{"compound": "tetragonal barium metatitanate", "system": "uniaxially strained by -4.5% along [001], zero transverse strain", "method": "GW (G0W0@LDA)", "calculated direct band gap [eV]": 3.665, "experimental value": "unstrained BaTiO3 (tetragonal, P4mm): smallest direct gap 3.13 eV (single crystal, 298 K, from k^2 extrapolation, optical absorption edge)"}